Simulation summary

Task: estimate the GGA-PBEsol result for Au₄InSb (space group C2).
Answer: electronic density of states near the Fermi level (within about 0.2 eV) 0.397 states/eV per atom